{"compound": "Al5BP6", "space_group": "C2/m", "method": "DFT-PBEsol", "density of states within about 0.4 eV of the Fermi level [states/eV per atom]": 0.213}
{"compound": "TiVSn2S8", "space_group": "P-3m1", "method": "HLE17", "density of states within about 0.4 eV of the Fermi level [states/eV per atom]": 0.291, "spin polarisation near the Fermi level [%]": 76.60, "largest spin moment on one atom [μB]": 2.054}
{"compound": "CoPd2IrGe8", "space_group": "C2", "system": "at a pressure of 3 GPa", "method": "LAK", "density of states within about 0.4 eV of the Fermi level [states/eV per atom]": 0.267}
{"compound": "MnAg7", "space_group": "I4/mmm", "method": "DFT-r2SCAN", "density of states within about 0.4 eV of the Fermi level [states/eV per atom]": 0.311, "largest spin moment on one atom [μB]": 4.291}
{"compound": "In5AlP2As4", "space_group": "P4mm", "system": "ε_[110] = +2%, uniaxial", "method": "DFT-PBEsol", "density of states within about 0.4 eV of the Fermi level [states/eV per atom]": 0.461, "energy relative to the unstrained cell [meV/atom]": 3.196, "uniaxial stress, positive in tension [GPa]": 2.466}
{"compound": "CuAlF6", "space_group": "P3", "method": "optPBE-vdW", "density of states within about 0.4 eV of the Fermi level [states/eV per atom]": 0.201, "spin polarisation near the Fermi level [%]": -6.18, "largest spin moment on one atom [μB]": 1.119}
{"compound": "La4Bi3Te", "space_group": "P2/c", "method": "DFT (LDA)", "density of states within about 0.4 eV of the Fermi level [states/eV per atom]": 0.323}
{"compound": "Cd2Si2PAs3", "space_group": "Cm", "system": "P1 ordering, 50% unlike pairs", "method": "DFT-HSE06", "density of states within about 0.4 eV of the Fermi level [states/eV per atom]": 0.067}
{"compound": "Au2FeGeSe4", "space_group": "Pmn21", "method": "DFT-PBEsol", "remark": "not the ground state", "density of states within about 0.4 eV of the Fermi level [states/eV per atom]": 0.495, "spin polarisation near the Fermi level [%]": -44.38, "largest spin moment on one atom [μB]": 2.923}
{"compound": "Mg3Y3RhCuZn", "space_group": "P-62c", "system": "applied [1-100]–[11-20] shear of +1.12%", "method": "DFT-PBEsol", "density of states within about 0.4 eV of the Fermi level [states/eV per atom]": 0.719, "energy relative to the unstrained cell [meV/atom]": 0.209, "shear stress [GPa]": 0.276}
{"compound": "Fe4SiGe3", "space_group": "Cm", "system": "ferromagnetic", "method": "WC", "density of states within about 0.4 eV of the Fermi level [states/eV per atom]": 0.728, "spin polarisation near the Fermi level [%]": -35.16, "largest spin moment on one atom [μB]": 1.486}
{"compound": "Ga7N2P2Sb3", "space_group": "R3m", "system": "same cell size and shape as In7N2P2Sb3", "method": "DFT-PBEsol", "density of states within about 0.4 eV of the Fermi level [states/eV per atom]": 0.289}
{"compound": "TaIr3O8", "space_group": "R-3", "method": "r²SCAN+SOC", "density of states within about 0.4 eV of the Fermi level [states/eV per atom]": 0.378}
{"compound": "TiNbSi4", "space_group": "C2/m", "system": "+3% (001) biaxial strain, out-of-plane dimension fixed", "method": "DFT-PBEsol", "density of states within about 0.4 eV of the Fermi level [states/eV per atom]": 0.454, "energy relative to the unstrained cell [meV/atom]": 23.76, "mean in-plane stress, positive in tension [GPa]": 8.517}
{"compound": "Y5O7", "space_group": "C2/m", "method": "WC", "density of states within about 0.4 eV of the Fermi level [states/eV per atom]": 0.126}
{"compound": "YZrTiNi9", "space_group": "R3m", "method": "HISS", "density of states within about 0.4 eV of the Fermi level [states/eV per atom]": 0.574}
{"compound": "CoRuCu10", "space_group": "Cm", "system": "ordered Cm structure", "method": "DFT-PBEsol", "density of states within about 0.4 eV of the Fermi level [states/eV per atom]": 0.670, "spin polarisation near the Fermi level [%]": -15.84, "largest spin moment on one atom [μB]": 1.303}
{"compound": "TaPbC2", "space_group": "P3m1", "method": "r²SCAN+rVV10", "density of states within about 0.4 eV of the Fermi level [states/eV per atom]": 0.315}
{"compound": "ScBi3V2O9", "space_group": "C2/m", "method": "DFT-HSE06", "density of states within about 0.4 eV of the Fermi level [states/eV per atom]": 0.152, "spin polarisation near the Fermi level [%]": 59.19, "largest spin moment on one atom [μB]": 1.065}
{"compound": "In3Al3P5Sb", "space_group": "P3m1", "system": "-3% biaxial strain parallel to (10-10)", "method": "DFT-PBEsol", "density of states within about 0.4 eV of the Fermi level [states/eV per atom]": 0.088, "energy relative to the unstrained cell [meV/atom]": 16.43, "mean in-plane stress, positive in tension [GPa]": -3.816}
{"compound": "AlCrRh4Ga2", "space_group": "P4/mmm", "system": "at 6 GPa", "method": "DFT-r2SCAN", "density of states within about 0.4 eV of the Fermi level [states/eV per atom]": 0.445, "largest spin moment on one atom [μB]": 3.058}
{"compound": "MnPdTe", "space_group": "R3m", "method": "DFT (LDA)", "density of states within about 0.4 eV of the Fermi level [states/eV per atom]": 0.378, "largest spin moment on one atom [μB]": 3.906}
{"compound": "NbSn4S8Se2", "space_group": "P3m1", "system": "applied [11-20]–[0001] shear of +1.5%", "method": "BEEF-vdW", "density of states within about 0.4 eV of the Fermi level [states/eV per atom]": 0.168}
{"compound": "La3Cu", "space_group": "Pnma", "method": "DFT-r2SCAN", "density of states within about 0.4 eV of the Fermi level [states/eV per atom]": 1.176}
{"compound": "W5MoN6", "space_group": "P3m1", "system": "+2% biaxial strain parallel to (0001)", "method": "DFT-r2SCAN", "density of states within about 0.4 eV of the Fermi level [states/eV per atom]": 0.676, "energy relative to the unstrained cell [meV/atom]": 12.23, "mean in-plane stress, positive in tension [GPa]": 8.009}
{"compound": "Ti2TaNbCo12", "space_group": "P4/mmm", "system": "+1.6% uniaxial strain along [100]", "method": "DFT-PBEsol", "density of states within about 0.4 eV of the Fermi level [states/eV per atom]": 1.264, "energy relative to the unstrained cell [meV/atom]": 1.920, "uniaxial stress, positive in tension [GPa]": 3.609}
{"compound": "Mn4Fe5Si3", "space_group": "Imm2", "method": "DFT-r2SCAN", "density of states within about 0.4 eV of the Fermi level [states/eV per atom]": 0.600, "spin polarisation near the Fermi level [%]": -28.28, "largest spin moment on one atom [μB]": 3.216}
{"compound": "Pd2GaS3", "space_group": "Cm", "method": "DFT-r2SCAN", "density of states within about 0.4 eV of the Fermi level [states/eV per atom]": 0.301}
{"compound": "Cu2STe", "space_group": "R3m", "method": "DFT-PBEsol", "density of states within about 0.4 eV of the Fermi level [states/eV per atom]": 0.696}
{"compound": "TaPt4S7Se3", "space_group": "P3m1", "system": "applied [1-100]–[0001] shear of +2.25%", "method": "HSE06+D3(BJ)", "density of states within about 0.4 eV of the Fermi level [states/eV per atom]": 0.118}
{"compound": "Hf2ZrMoSe8", "space_group": "C2/m", "method": "r²SCAN+rVV10", "remark": "doubtful: the cell isn't fully relaxed", "density of states within about 0.4 eV of the Fermi level [states/eV per atom]": 0.288, "spin polarisation near the Fermi level [%]": 73.80, "largest spin moment on one atom [μB]": 1.743}
{"compound": "Nb4TeS7", "space_group": "P3m1", "system": "applied [11-20]–[0001] shear of +3.38%", "method": "SCAN+rVV10", "density of states within about 0.4 eV of the Fermi level [states/eV per atom]": 0.517}